formula & space group & experiment & method & calculated energy gap [eV] \\
\hline
wurtzite AlAs & P63mc & AlAs (zincblende, F-43m): band gap 2.15 eV (300 K, indirect) & GLLB-SC & 2.94 \\